* paramelaconite (Cu4O3): r²SCAN bulk modulus K 140 GPa
* ordered Hf0.5Zr2.5N2 (space group C2/m): r²SCAN bulk modulus K 192 GPa
* BaBiPt (space group P-6m2): r2SCAN+rVV10 bulk modulus K 57 GPa
* Al6ScY2 (space group P6/mmm): r²SCAN bulk modulus K 81 GPa
* F2FeO2Sb (space group C2/c): r2SCAN+U bulk modulus K 70 GPa
* PdPt4Rh4 (space group I4/mmm): r²SCAN bulk modulus K 232 GPa
* Au2CuPd2 (space group C2/m): r²SCAN bulk modulus K 167 GPa
* AlZr3 (space group Pm-3m): r²SCAN bulk modulus K 102 GPa
* In2IrZn (space group P6_3/mmc): r²SCAN bulk modulus K 129 GPa
* AlF6FeIn (space group C2): r2SCAN+U bulk modulus K 42 GPa
* AgAu2Y3 (space group P4/mmm): r²SCAN bulk modulus K 87 GPa
* AuBa6Ir (space group C2/m): r2SCAN+rVV10 bulk modulus K 12 GPa